Calculated properties

Zr2N [I41/amd]
functional: DFT (r2SCAN)
resistivity times mean free path along worst axis: 22.6 ×10⁻¹⁶ Ω m²

Y6Si2AsSe3 [C2/m]
functional: DFT (r2SCAN)
resistivity times mean free path along worst axis: 47.1 ×10⁻¹⁶ Ω m²